DFT results

V5MnNi4 (P4/mmm) / MACE-MPA-0 (machine-learned potential) / elastic stiffness coefficient c44: 84.72 GPa / Poisson's ratio (Voigt–Reuss–Hill average): 0.372 / speed of sound (longitudinal, polycrystalline): 5.467 km/s / shear sound speed (polycrystalline): 2.465 km/s / Debye temperature from elastic constants: 360.4 K
ordered Ga0.2Al0.8N (I-4) / GW (G₀W₀@r²SCAN) / calculated electronic band gap: 4.82 eV
RaCr2Bi2 (I4/mmm), +2% biaxial strain in the (110) plane / PBEsol / electronic density of states near the Fermi level (within about 0.2 eV): 0.640 states/eV per atom / largest single-site spin moment (m_max): 3.479 μB / energy relative to the unstrained structure: 4.077 meV per atom / avg. in-plane stress (+ = tension): 1.161 GPa
InNiSb (F-43m) / SevenNet-0 (machine-learned potential) / softest optical mode frequency at q = 0 (negative if unstable): 107.3 cm⁻¹
Sc3GaO (Pm-3m) / HISS / volume per atom: 16.2 Å^3/atom
C2As2F12N2Te4 (P2_1/c), at 4 GPa / DSH / calculated electronic band gap: 2.71 eV
Y3ZrO (Pm-3m) / LDA / Poisson's ratio (Voigt–Reuss–Hill average): 0.285
Ti3NbW2Ag2 (Pmm2), at 3 GPa / LDA / calculated electronic band gap: 0.00 eV
Ag6GeSO8 (I41/amd), +0.5% biaxial strain in the (001) plane / MS-PBEl / energy relative to the unstrained structure: 0.063 meV per atom / avg. in-plane stress (+ = tension): 0.356 GPa
Ba2InSbP (P2_1/m), at 0.5 GPa / HSE06 / electronic density of states near the Fermi level (within about 0.2 eV): 0.336 states/eV per atom
Y3Al3Ta2O14 (C2) / PBEsol / enthalpy of formation: -3.16 eV atom⁻¹
C2Si3 (Imma), at 1.5 GPa / HSE06 (remark: doubtful) / electronic density of states near the Fermi level (within about 0.2 eV): 0.110 states/eV per atom
Ba2CoOsO6 (I4/mmm) / LDA (remark: not the ground state) / calculated electronic band gap: 0.00 eV
C6H11AuCl2S3 (P2_12_12_1), +2% uniaxial strain along [001] / BEEF-vdW / hole conductivity effective mass (directional harmonic mean): 5.044 m_e
CdIn2SiO6 (R3), R3 order with 65% unlike pairs / TASK / calculated electronic band gap: 2.97 eV
RhCuAl2 (P4/mmm) / PET-OMat-S (machine-learned potential) / elastic stiffness coefficient c44: 97.98 GPa / Poisson's ratio (Voigt–Reuss–Hill average): 0.336 / speed of sound (longitudinal, polycrystalline): 5.672 km/s / shear sound speed (polycrystalline): 2.820 km/s / Debye temperature from elastic constants: 396.2 K
CdMnSSe (Pmm2) / PBEsol / VRH shear modulus G: 14.75 GPa / polycrystalline Young's modulus (Hill): 40.66 GPa / largest single-site spin moment (m_max): 4.296 μB / Poisson's ratio (Voigt–Reuss–Hill average): 0.378 / speed of sound (longitudinal, polycrystalline): 3.997 km/s / shear sound speed (polycrystalline): 1.770 km/s
SnZnSe2, sheet / LDA (remark: doubtful) / VBM depth below vacuum: 5.68 eV
C24H16S2 (P2_1/c), at 0.5 GPa / rVV10 / conduction-band effective mass: 2.22 m_e
FeAgO4 (I-4) / PBEsol+SOC / net magnetic moment μ: 0.16 μB per atom
Lu2C2N4O (C2/c), -1.5% biaxial strain in the (001) plane / HSE06 / a: 12.46 Å / lattice parameter b: 5.697 Å / cell parameter along the c axis: 5.809 Å / mass density: 7.388 g/cm3 / mean NN distance: 1.562 Å / minimum first-shell distance around N: 1.218 Å
RuPd3Ir2Si3 (Ima2) / HSE06 / electronic density of states near the Fermi level (within about 0.4 eV): 0.455 states/eV per atom
PdSi2 (Pnnm) / PBEsol / softest optical mode frequency at q = 0 (negative if unstable): 58.25 cm⁻¹
RhAsS (Pmn2_1) / PBEsol / volume per atom: 16.5 Å^3/atom